We ran MACE-MPA-0 (machine-learned potential) on orthorhombic zinc metastannate (space group Amm2, #38) and found that its K0 is 70 GPa.
When monoclinic LuS4Sb (space group C2/c, #15) is calculated with DFT-PBEsol (remark: doubtful: it relaxed to a cell whose proportions differ from the given one's by over 8%), the K0 is 76 GPa.
When monoclinic Ba2S5Sb2 (space group P21/c, #14) is calculated with DFT-PBEsol, the K0 is 28 GPa.
We ran rVV10 on Ge2Sc2Se5 (space group R3m) and found that its K0 is 34 GPa.
When rhombohedral ordered Hg0.75Cd0.25Se0.5Te0.5 (space group R3m, #160) is calculated with Stillinger-Weber (force field), the K0 is 47 GPa.
We ran SOGGA11 on trigonal GeSe3Sn2 (space group P3m1, #156) (remark: doubtful: differences from other cells or methods may come from unequal k-meshes, smearings or other settings) and found that its K0 is 71 GPa.
When Hf2TaWC4 (space group I4/mmm) is calculated with DFT-PBEsol, the K0 is 307 GPa.
We ran PET-MAD-S 1.6+D3(BJ) (machine-learned potential) on orthorhombic ordered Al0.75Ga0.25P0.5As0.25Sb0.25 (space group Pmm2, #25) and found that its K0 is 69 GPa.